- HfAlC2 (P4/mmm), +1.2% uniaxial strain along [001]: PBEsol calculated band gap 0.0 eV
- K2BeGeTe4 (I-4): SOGGA11 calculated band gap 1.2 eV
- ScSnSbTe4 (R3m): DD-PBE0 calculated band gap 0.5 eV
- N2H8AtCl (F-43m): HSE06 calculated band gap 4.6 eV
- AgCu2Al4 (I4/mmm), on the lattice of RhCu2Al4: HSE06 calculated band gap 0.0 eV
- Cu3Pd (R-3m): optB86b-vdW calculated band gap 0.0 eV; vs observed: Cu3Pd (Fm-3m): band gap 0 eV (a metal, no gap)
- Tl2Au2Se3S (Amm2), +2.4% uniaxial strain along [010], other dimensions held: HISS (remark: doubtful) calculated band gap 0.7 eV
- MgLa2HfO6 (R-3): HSEsol calculated band gap 6.3 eV
- Cu2SnS3 (Cmc21): B1WC calculated band gap 0.7 eV
- Ba2AuAlO4 (P4/mmm): DD-r2SCANH calculated band gap 3.5 eV
- Cs2KYCl6 (Fm-3m): PBEsol calculated band gap 5.2 eV
- SrAl2S4 (strontium thioaluminate) (I422), +1.6% biaxial strain in the (110) plane, other dimensions held: GW (G0W0@r2SCAN) calculated band gap 5.6 eV
- LiZnAsO4 (I-4), on the lattice of LiZnPO4: M06 calculated band gap 6.2 eV
- Nb2Ta2CN3 (P3m1): r2SCAN+SOC calculated band gap 0.0 eV
- In2GaP3 (I-4m2), -2.25% biaxial strain in the (001) plane: PBEsol calculated band gap 0.8 eV
- Zr2Ag2AlGa (P-6m2): HSE12s calculated band gap 0.0 eV
- Sr2O5I (C2): LDA calculated band gap 0.0 eV
- TiNiSi2 (P4/nmm): WC calculated band gap 0.0 eV
- CsK2Cl3 (P-3m1), on the lattice of CsK2Br3: DD-RSH-CAM calculated band gap 8.5 eV
- SnO2 (stannic oxide) (Pnma): DD-PBE0 calculated band gap 4.1 eV; vs observed: SnO2 (phase not stated): band gap 3.6 eV (macroscopic bulk)
- TaAu4 (I4/mmm): HSE06 calculated band gap 0.0 eV
- Cd2OS (P3m1): PBEsol calculated band gap 0.0 eV
- Sc2Sn2O7 (C2/m): MS2 calculated band gap 3.3 eV
- YAgO2 (P6_3/mmc), at 12 GPa: LDA calculated band gap 2.8 eV